First-principles data

At the r2SCAN+rVV10 level, the etch step (*O)3SiF + HF(g) → (*O)2SiF2 + *OH (HF breaking the Si-O back bond) on a-SiO<sub>2</sub> (1.4 free OH nm⁻²) (site: Si, initial bonds: F 1.58 Å, O 1.63 Å, O 1.63 Å, O 1.65 Å, bond broken: 1.65 Å, cell area: 1.45 nm²) (remark: one patch of a glass that a learned potential made; one site of one small amorphous model; other bonds change too; the surface is metastable, as it has a lower form) shows a change in outward dipole moment per cell from the initial surface to the transition state of -0.08 e Å and a dipole change Δμ per cell along the outward surface normal (adsorbed-product state minus starting surface) of -0.25 e Å.

At the r2SCAN meta-GGA level, an O atom (bonded to 1 In and 3 Zn; 3.18 Å from the defect) at an O vacancy holding two H (charge +2; as one H on metal and a hydroxyl; the missing O was bonded to 2 In and 2 Zn; nearest metals Zn at 1.9 Å, Zn at 2.0 Å, In at 2.3 Å, In at 2.7 Å and Ga at 3.5 Å) in amorphous InGaZnO4 of low density (5.24 g/cm³) (remark: not checked against measurements; a learned potential made the glass; without the cell's charged background, about 0.2 eV higher per unit of positive charge; with the core hole its sign may differ) shows an O 1s binding energy shift in the initial-state approximation, relative to the O mean in the pristine film of 0.44 eV and an O 1s binding energy shift in the initial-state approximation, relative to the same atom without the defect of 0.48 eV.

At the rev-vdW-DF2 level, atomic H adsorbed on Ru(0001) precovered with 7.5 CO per nm² (1.59 nm² cell) (remark: this method missed its lab check on clean surfaces) shows a formation energy relative to H<sub>2</sub>(g) of -0.51 eV.

According to r2SCAN ΔSCF, an O–Ti defect pair (O<sub>i</sub>–Ti<sub>Hf</sub>) in m-hafnium dioxide (charge +2, atom: Hf with 8 O at 2.06 to 2.70 Å, 2.7 Å from the defect) (remark: such values missed their lab check, which had only other elements; the frozen core may make Hf's shifts 10 to 20% too large) has a Hf 4f binding energy shift with respect to the pristine bulk of 0.40 eV, a Hf 4f initial-state CLS vs. defect-free bulk of 0.41 eV and a final-state contribution to the Hf 4f core-level shift relative to the perfect crystal of -0.01 eV.